Calculated properties

We ran r2SCAN+rVV10 on a ferroelectric Pca2_1 Hf0.5Zr0.5O2(111) film sandwiched between Ru(0001) electrodes under short-circuit conditions (6 cation planes thick, ordered alloy, hcp Ru strained to fit the film, abrupt single-domain model, polarization counted from cubic fluorite, with Mo in place of the metal of the electrode's first plane at its top interface, polarized away from the top interface, planes counted from the interface that the polarization points away from) (remark: not checked against measurements) and found that its mean cation Bader charge in cation plane 1 is 2.51 e, its mean cation Bader charge in cation plane 2 is 2.67 e, its mean cation Bader charge in cation plane 3 is 2.67 e, its mean cation Bader charge in cation plane 4 is 2.67 e, its mean cation Bader charge in cation plane 5 is 2.67 e and its mean cation Bader charge in cation plane 6 is 2.50 e.
We ran r2SCAN on r2SCAN+rVV10 geometries on an O atom (in Cl2OW; bonded to W) of reacted WOCl4 (split into Cl2OW (on Al and O) and 2 × Cl (on Al)) on Al2O3(0001) (α phase, clean surface) (coverage 0.73 × 10¹⁴ cm⁻²) (remark: other products may be lower) and found that its Bader charge of O (ground state) is -0.76 e.
When an antiparallel bilayer of CdI2-type ZnCl2 on GaS sliding from AbbA BaC to AbbA CbA stacking (stacking order: bottom → top, anions: uppercase, in-plane lattices: strained to match) is calculated with r2SCAN+rVV10 (remark: not checked against measurements), the lattice constant is 3.559 Å, the biaxial strain of the GaS layer is -0.49 %, the biaxial strain of the CdI2-type ZnCl2 layer is 0.92 %, the change in the electrostatic potential step (vacuum above minus below) is 11.5 mV, the switchable 2D polarization (half the magnitude of the change in the vertical dipole per area) is 0.051 pC/m and the interlayer binding energy (in AbbA BaC stacking) is 13.78 meV/Å².
We ran r2SCAN with semicore states on an In atom (bonded to 6 O at 2.10 to 2.20 Å) in amorphous mixed oxide of indium, gallium and zinc in the atomic proportions 1:4:1 (quenched, defect-free, sample ID 3) (remark: such values missed their lab check, which had only other elements; a learned potential made the glass) and found that its quadrupole coupling C_Q of ¹¹⁵In is 90 MHz.